{"compound": "ZrGe2O6", "space_group": "No. 162", "method": "GGA-PBEsol", "remark": "doubtful", "hole effective mass m_h* harmonically averaged over directions [m_e]": 1.884}
{"compound": "La2SeF2Cl2", "space_group": "No. 166", "system": "atomically thin sheet, thickness 1 layer", "method": "r2SCAN+rVV10", "hole effective mass m_h* harmonically averaged over directions [m_e]": 0.634}
{"compound": "InSbO3", "space_group": "No. 148", "method": "HSEsol", "remark": "doubtful", "hole effective mass m_h* harmonically averaged over directions [m_e]": 1.591}
{"compound": "GaInCdSe2Te2", "space_group": "No. 5", "method": "r²SCAN", "hole effective mass m_h* harmonically averaged over directions [m_e]": 0.293}
{"compound": "Rb3K3Cd6As4P2", "space_group": "C2/m", "method": "HLE17", "hole effective mass m_h* harmonically averaged over directions [m_e]": 0.082}
{"compound": "SnTeS4", "space_group": "No. 31", "system": "atomically thin sheet, 4-layer-thick film", "method": "DFT-LDA", "hole effective mass m_h* harmonically averaged over directions [m_e]": 0.568}
{"compound": "TlLi2Cl3", "space_group": "No. 71", "method": "GGA-PBEsol", "hole effective mass m_h* harmonically averaged over directions [m_e]": 0.762, "isotropic shear modulus μ (Hill approximation) [GPa]": 13.03, "VRH-averaged elastic modulus E [GPa]": 33.94, "Poisson's ratio (Voigt–Reuss–Hill average)": 0.302, "longitudinal sound speed in the polycrystalline material [km s⁻¹]": 3.332}
{"compound": "CaTeMoO6", "space_group": "No. 113", "method": "rev-vdW-DF2", "remark": "doubtful", "hole effective mass m_h* harmonically averaged over directions [m_e]": 2.506}